Computed values

corundum (aluminum(III) oxide), Zn_Al-Zn_Al complex, charge 0, spin 1, about Ci symmetry, nucleus: O with 2 Al at 1.85 to 1.94 Å and 2 Zn at 1.98 to 2.16 Å, with the most spin, mean of 2 alike / HSE06 (remark: HSE06, which gave the structure, may spread the hole too far) / isotropic part of the ¹⁷O hyperfine tensor -20.2 MHz / anisotropic ¹⁷O hyperfine coupling constant b (A∥ = a + 2b) -48.1 MHz / ¹⁷O quadrupolar coupling constant C_Q -10.9 MHz / asymmetry parameter of the electric-field-gradient (EFG) tensor 0.16 / spin density integrated over the atom's Voronoi cell 0.602 electrons / s-projected spin magnetization within the atom's PAW sphere 0.009 electrons
m-hafnium(IV) oxide, F_O-Sn_Hf complex, charge 0, spin 1/2, on the O site with 3 Hf at a mean 2.08 Å, about C1 symmetry, nucleus: O with 2 Hf at 2.01 to 2.10 Å and 1 Sn at 2.05 Å, 2.05 Å from the atom with the most spin / DD-PBE0 on HSE06 geometries (remark: this charge is never the stable one) / isotropic part of the ¹⁷O hyperfine tensor -71.1 MHz / anisotropic ¹⁷O hyperfine coupling constant b (A∥ = a + 2b) -11.5 MHz / ¹⁷O quadrupolar coupling constant C_Q -2.27 MHz / spin density integrated over the atom's Voronoi cell 0.074 electrons
monoclinic zirconium(IV) oxide in P2₁/c, No. 14, Sc_Zr, charge +1, spin 1, about C1 symmetry, nucleus: O with 3 Zr at 2.06 to 2.14 Å, 2.73 Å from the atom with the most spin / r2SCAN on HSE06 geometries (remark: a lower, rearranged state exists; in a test radical the isotropic part was over 25% off the all-electron value) / isotropic part of the ¹⁷O hyperfine tensor -3.73 MHz / anisotropic ¹⁷O hyperfine coupling constant b (A∥ = a + 2b) -4.54 MHz